Computed values

SiO₂(101) (α-cristobalite, single SiOH: 4.9 nm⁻²), Si atom (in C4H11NSi; bonded to H and N, and to O of the surface) of the adsorbed product of the step O-SiH2(NEt2)* + H → O-SiH(NEt2)* + H2 (earlier: SiH2(NEt2)2 binds at O-H and loses NEt2 as HNEt2), coverage 0.61 per nm² by PBEsol ΔSCF on r2SCAN+rVV10 geometries (remark: its lab check passed, but had no case like this; the product may have lower forms) → Si 2p3/2 binding energy (referenced to the vacuum level of the adsorbate-free surface, calibrated to one measured line) 106.97 eV, Si 2p3/2 CLS relative to the substrate component -1.43 eV
the gas-phase reaction Ti(MeCp)(NH2)3 → Ti(MeCp)(NH2)2 + NH2 by a collision-limit estimate on ωB97M-V//PBE0-D3(BJ) (remark: not checked against measurements; unsure, as CCSD(T) disagrees) → common logarithm of an upper bound on the high-pressure-limit rate constant in s⁻¹ at 200 °C -14.3, common logarithm of an upper bound on the high-pressure-limit rate constant in s⁻¹ at 300 °C -8.6, common logarithm of an upper bound on the high-pressure-limit rate constant in s⁻¹ at 400 °C -4.7
amorphous InGaZnO4, Zn atom (bonded to 4 O; 3.75 Å from the defect) at interstitial H (charge -1; as a hydroxyl; nearest metals Zn at 2.2 Å, Zn at 2.4 Å, In at 2.8 Å, Ga at 2.9 Å and Zn at 3.1 Å) by DFT-r2SCAN (remark: not checked against measurements; a learned potential made the glass; metals trap two of the electrons, and in HSE06 such forms are almost never as stable as charge +1; includes a lasting rearrangement of the glass; without the cell's charged background, about 0.2 eV higher per unit of positive charge; with the core hole its sign may differ) → Zn 1s binding energy shift in the initial-state approximation, relative to the Zn mean in the pristine film -0.02 eV, Zn 1s BE shift (initial state only, same atom, defective minus pristine) 0.01 eV
gas-phase reaction MoO2Br2 → MoO2Br + Br by a collision-limit estimate on CCSD(T)//PBE0-D3(BJ) with Lindemann falloff (remark: not checked against measurements) → log10(k_max / s⁻¹) at 300 °C in 100 Pa N₂, with k_max an upper bound on the rate constant -15.8